Computed values

Within r2SCAN with a full core hole, an O atom (neighbours Ga at 1.84 Å (which has 3 O), Zn at 1.95 Å (5 O), Zn at 1.98 Å (5 O); 2.53 Å from the defect) at an O vacancy (charge 0; the missing O was bonded to 1 In, 1 Ga and 2 Zn; nearest metals Ga at 1.5 Å, Zn at 1.7 Å, In at 2.3 Å, Zn at 2.6 Å and Zn at 3.3 Å) in non-crystalline InGaZnO₄ (1 eV broadening, energies calibrated against the measured ZnO peak) (remark: such values missed their lab check; a learned potential made the glass) is found to have an O K-edge XANES onset energy at σ = 0.25 Mb of 531.69 eV, a spectral centroid Ec of the oxygen K-edge absorption in the range 528 to 548 eV of 538.76 eV, a location of the 1st of 5 maxima in the O K-edge absorption cross-section of 534.8 eV, a photon energy of O K-edge absorption peak 2 of 5 of 536.3 eV, a hν at O K-edge XAS peak 3 of 5 of 538.1 eV and an O K-edge XAS peak position (4th of 5 peaks) of 541.5 eV.

An O atom (neighbours Zn at 1.97 Å (which has 4 O), Zn at 2.08 Å (4 O), In at 2.11 Å (5 O)) in amorphous In-Ga-Zn oxide (In:Ga:Zn = 1:3:6) (defect-free, quenched sample 3, 1 eV broadening, energy scale calibrated to ZnO's measured peak) was studied in r2SCAN with a full core hole (remark: such values missed their lab check; a learned potential made the glass), where its O K-edge XANES onset energy at σ = 0.25 Mb equals 531.12 eV, its spectral centroid Ec of the oxygen K-edge absorption in the range 528 to 548 eV equals 538.18 eV, its location of the 1st of 4 maxima in the O K-edge absorption cross-section equals 532.9 eV, its photon energy of O K-edge absorption peak 2 of 4 equals 537.9 eV, its hν at O K-edge XAS peak 3 of 4 equals 539.8 eV and its O K-edge XAS peak position (4th of 4 peaks) equals 542.4 eV.

Within r2SCAN with half a core hole, the mean spectrum of 8 random O atoms in a-InGaZnO (In:Ga:Zn = 1:2:1) (sample 3, generated by quenching, no defect introduced, smeared by 1 eV, energy axis anchored to the peak position measured for ZnO) (remark: such values missed their lab check; a learned potential made the glass) is found to have an O K-edge XANES onset energy at σ = 0.25 Mb of 532.21 eV, a spectral centroid Ec of the oxygen K-edge absorption in the range 528 to 548 eV of 539.03 eV, a location of the 1st of 2 maxima in the O K-edge absorption cross-section of 534.9 eV and a photon energy of O K-edge absorption peak 2 of 2 of 539.5 eV.

Within r2SCAN with a full core hole, an O atom (neighbours Zn at 1.93 Å (which has 4 O), Zn at 1.96 Å (4 O), Zn at 1.97 Å (4 O), Zn at 2.03 Å (4 O)) in a-InGaZnO (In:Ga:Zn = 1:1:4) (defect-free quenched model 4 in its rearranged, lower-energy state, convolved with a 1 eV broadening function, energy axis calibrated on the observed ZnO peak) (remark: such values missed their lab check; a learned potential made the glass) is found to have an O K-edge XANES onset energy at σ = 0.25 Mb of 532.28 eV, a spectral centroid Ec of the oxygen K-edge absorption in the range 528 to 548 eV of 538.58 eV, a location of the 1st of 3 maxima in the O K-edge absorption cross-section of 536.2 eV, a photon energy of O K-edge absorption peak 2 of 3 of 539.4 eV and a hν at O K-edge XAS peak 3 of 3 of 546.0 eV.

Within r2SCAN with half a core hole, an O atom (neighbours In at 2.16 Å (which has 5 O), In at 2.27 Å (5 O), In at 2.29 Å (6 O), In at 2.38 Å (6 O); 2.02 Å from the defect) at an O vacancy (charge +2; the missing O was bonded to 3 In and 1 Ga; nearest metals In at 2.0 Å, In at 2.4 Å, In at 2.7 Å, Ga at 2.9 Å and In at 3.2 Å) in a-InGaZnO (In:Ga:Zn = 4:2:3) (1 eV broadening, energies calibrated against the measured ZnO peak) (remark: such values missed their lab check; a learned potential made the glass) is found to have an O K-edge XANES onset energy at σ = 0.25 Mb of 530.96 eV, a spectral centroid Ec of the oxygen K-edge absorption in the range 528 to 548 eV of 537.87 eV, a location of the 1st of 2 maxima in the O K-edge absorption cross-section of 533.2 eV and a photon energy of O K-edge absorption peak 2 of 2 of 538.1 eV.

Within r2SCAN with a full core hole, an O atom (neighbours Zn at 2.02 Å (which has 4 O), In at 2.11 Å (6 O), In at 2.14 Å (6 O), In at 2.19 Å (6 O)) in non-crystalline In-Zn oxide of metal composition In:Zn = 1:1 (sample 3, generated by quenching, no defect introduced, smeared by 1 eV, energy axis anchored to the peak position measured for ZnO) (remark: such values missed their lab check; a learned potential made the glass) is found to have an O K-edge XANES onset energy at σ = 0.25 Mb of 531.66 eV, a spectral centroid Ec of the oxygen K-edge absorption in the range 528 to 548 eV of 538.34 eV and an energy position E_max of the only O K-edge XAS maximum of 537.8 eV.

Within LAK with a full core hole on r2SCAN geometries, an O atom (neighbours Zn at 2.04 Å (which has 5 O), In at 2.08 Å (5 O), In at 2.09 Å (6 O)) in a-InGaZnO (In:Ga:Zn = 10:1:1) (defect-free quenched model 3 in its rearranged, lower-energy state, convolved with a 1 eV broadening function, energy axis calibrated on the observed ZnO peak) (remark: such values missed their lab check; a learned potential made the glass) is found to have an O K-edge XANES onset energy at σ = 0.25 Mb of 530.89 eV, a spectral centroid Ec of the oxygen K-edge absorption in the range 528 to 548 eV of 538.24 eV, a location of the 1st of 2 maxima in the O K-edge absorption cross-section of 532.5 eV and a photon energy of O K-edge absorption peak 2 of 2 of 536.2 eV.

An O atom (neighbours Ga at 1.82 Å (which has 4 O), Zn at 1.92 Å (4 O), Zn at 1.95 Å (3 O); 3.47 Å from the defect) at an O vacancy (charge 0; the missing O was bonded to 2 In and 2 Zn; nearest metals Zn at 1.7 Å, In at 2.2 Å, In at 2.6 Å, Zn at 3.0 Å and Ga at 3.1 Å) in a-InGaZnO (In:Ga:Zn = 1:1:2) (1 eV broadening, energies calibrated against the measured ZnO peak) was studied in LAK with a full core hole on r2SCAN geometries (remark: such values missed their lab check; a learned potential made the glass), where its O K-edge XANES onset energy at σ = 0.25 Mb equals 531.99 eV, its spectral centroid Ec of the oxygen K-edge absorption in the range 528 to 548 eV equals 538.80 eV, its location of the 1st of 2 maxima in the O K-edge absorption cross-section equals 534.8 eV and its photon energy of O K-edge absorption peak 2 of 2 equals 537.5 eV.

Within LAK with a full core hole on r2SCAN geometries, an O atom (neighbours Ga at 1.85 Å (which has 4 O), Ga at 1.89 Å (5 O), Ga at 2.04 Å (5 O); 2.37 Å from the defect) at an O vacancy (charge +2; the missing O was bonded to 3 Ga; nearest metals Ga at 2.1 Å, Ga at 2.1 Å, Ga at 2.3 Å, Ga at 2.7 Å and Ga at 3.1 Å) in amorphous Ga2O3 (1 eV broadening, energy scale calibrated to ZnO's measured peak) (remark: such values missed their lab check; a learned potential made the glass) is found to have an O K-edge XANES onset energy at σ = 0.25 Mb of 532.60 eV, a spectral centroid Ec of the oxygen K-edge absorption in the range 528 to 548 eV of 538.67 eV, a location of the 1st of 2 maxima in the O K-edge absorption cross-section of 534.0 eV and a photon energy of O K-edge absorption peak 2 of 2 of 540.5 eV.

An O atom (of a hydroxyl; neighbours Zn at 2.02 Å (which has 4 O), Zn at 2.09 Å (5 O), In at 2.17 Å (6 O); H at 0.996 Å; 1.0 Å from the defect) at interstitial H (charge +1; as a hydroxyl; nearest metals Zn at 2.4 Å, In at 2.6 Å, Zn at 2.6 Å, Ga at 2.7 Å and In at 2.8 Å) in a-InGaZnO (In:Ga:Zn = 2:1:1) (1 eV broadening, energies calibrated against the measured ZnO peak) was studied in r2SCAN with half a core hole (remark: such values missed their lab check; a learned potential made the glass; includes a lasting rearrangement of the glass), where its O K-edge XANES onset energy at σ = 0.25 Mb equals 533.46 eV, its spectral centroid Ec of the oxygen K-edge absorption in the range 528 to 548 eV equals 540.29 eV, its location of the 1st of 3 maxima in the O K-edge absorption cross-section equals 535.7 eV, its photon energy of O K-edge absorption peak 2 of 3 equals 539.7 eV and its hν at O K-edge XAS peak 3 of 3 equals 541.8 eV.

Within r2SCAN with a full core hole, an O atom (neighbours Ga at 1.86 Å (which has 4 O), Zn at 1.99 Å (4 O), Zn at 2.00 Å (5 O), In at 2.42 Å (6 O); 2.08 Å from the defect) at an O vacancy (charge +2; the missing O was bonded to 2 In and 2 Zn; nearest metals Zn at 2.3 Å, In at 2.4 Å, Zn at 2.5 Å, In at 2.6 Å and Zn at 3.0 Å) in a-InGaZnO (In:Ga:Zn = 5:1:6) (1 eV broadening, energies calibrated against the measured ZnO peak) (remark: such values missed their lab check; a learned potential made the glass) is found to have an O K-edge XANES onset energy at σ = 0.25 Mb of 532.19 eV, a spectral centroid Ec of the oxygen K-edge absorption in the range 528 to 548 eV of 538.88 eV, a location of the 1st of 4 maxima in the O K-edge absorption cross-section of 534.7 eV, a photon energy of O K-edge absorption peak 2 of 4 of 537.7 eV, a hν at O K-edge XAS peak 3 of 4 of 539.7 eV and an O K-edge XAS peak position (4th of 4 peaks) of 543.9 eV.

An O atom (neighbours Ga at 1.82 Å (which has 4 O), Zn at 1.97 Å (4 O), In at 2.09 Å (5 O)) in a-InGaZnO (In:Ga:Zn = 1:3:2) (sample 2, generated by quenching, no defect introduced, smeared by 1 eV, energy axis anchored to the peak position measured for ZnO) was studied in LAK with a full core hole on r2SCAN geometries (remark: such values missed their lab check; a learned potential made the glass), where its O K-edge XANES onset energy at σ = 0.25 Mb equals 531.94 eV, its spectral centroid Ec of the oxygen K-edge absorption in the range 528 to 548 eV equals 538.68 eV, its location of the 1st of 3 maxima in the O K-edge absorption cross-section equals 536.0 eV, its photon energy of O K-edge absorption peak 2 of 3 equals 538.2 eV and its hν at O K-edge XAS peak 3 of 3 equals 545.8 eV.